1. the gas-phase dissociative electron attachment e⁻ + MgH(NH2) → MgH⁻ + NH2: r²SCAN-D4//ωB97X-D3(BJ) (remark: not checked against measurements) thermochemical threshold energy at 0 K 2.66 eV